First-principles data

Compound  Symmetry  Method  Result
Ti5TaIr2  P-4m2  r²SCAN  electrons per atom (filled shells, Ti 3d) 2.9; band centre from the Fermi level (filled shells, Ti 3d) -1.47 eV; electrons per atom (filled shells, Ta 5d) 4.1; band centre from the Fermi level (filled shells, Ta 5d) -2.05 eV; electrons per atom (filled shells, Ir 5d) 7.9; band centre from the Fermi level (filled shells, Ir 5d) -3.21 eV
alpha-titanium phosphate (Ti(HPO4)2·H2O)  -  r2SCAN+rVV10  electrons per atom (filled shells, Ti 3d) 1.9; band centre from the valence band top (filled shells, Ti 3d) -3.65 eV; electrons per atom (filled shells, H 1s) 0.4; band centre from the valence band top (filled shells, H 1s) -6.77 eV; electrons per atom (filled shells, P 3p) 1.0; band centre from the valence band top (filled shells, P 3p) -5.04 eV